r²SCAN+rVV10 predicts that InGe3Te in P63mc, no. 186 has a shear elastic modulus of 25 GPa and a Young's modulus E of 61 GPa. r²SCAN+U gives Pb2NiWO6 in Pnma a shear elastic modulus of 58 GPa and a Young's modulus E of 149 GPa. r2SCAN predicts that AgCuHgSiTe4 in I-4, no. 82 has a shear elastic modulus of 19 GPa and a Young's modulus E of 50 GPa. r2SCAN predicts that Y3Ga4Se (yttrium gallium selenide) in R-3m, no. 166 has a shear elastic modulus of 60 GPa and a Young's modulus E of 144 GPa. r2SCAN predicts that alpha-SnO has a shear elastic modulus of 25 GPa and a Young's modulus E of 62 GPa. r²SCAN+U predicts that TiVO3 (titanium vanadium oxide) in R-3, no. 148 has a shear elastic modulus of 89 GPa and a Young's modulus E of 231 GPa. r²SCAN+rVV10 predicts that In3Ta2O6 (indium tantalum oxide) in P63/mcm, no. 193 has a shear elastic modulus of 30 GPa and a Young's modulus E of 81 GPa. r2SCAN gives CdInTe2 in R-3m a shear elastic modulus of 25 GPa and a Young's modulus E of 65 GPa. r2SCAN predicts that ordered Ge0.9Si0.1 in Cmcm, no. 63 has a shear elastic modulus of 52 GPa and a Young's modulus E of 126 GPa. r2SCAN gives V6FeSi (vanadium iron silicide) in Pm-3, no. 200 a shear elastic modulus of 102 GPa and a Young's modulus E of 261 GPa. r2SCAN gives BaTlP (barium thallium phosphide) in Pnma, no. 62 a shear elastic modulus of 17 GPa and a Young's modulus E of 44 GPa. r2SCAN gives Sc2TcNi intermetallic in P4/mmm, no. 123 a shear elastic modulus of 35 GPa and a Young's modulus E of 95 GPa. r2SCAN gives Cu3Ge2Si3P6 in I-43m, no. 217 a shear elastic modulus of 56 GPa and a Young's modulus E of 137 GPa. r2SCAN gives Ta2AuC (tantalum gold carbide) in P63/mmc, no. 194 a shear elastic modulus of 90 GPa and a Young's modulus E of 240 GPa. r²SCAN+rVV10 gives HgCd2SeS2 in P3m1, no. 156 a shear elastic modulus of 15 GPa and a Young's modulus E of 40 GPa. r2SCAN predicts that Sc5Si2S3 in Pmmn, no. 59 has a shear elastic modulus of 65 GPa and a Young's modulus E of 161 GPa.